We ran r2SCAN on a Sb dopant on a Sn site in ordered Rh2ZnSn0.5Si0.5 (#123) (1 in 4) and found that its substitution energy is 0.52 eV.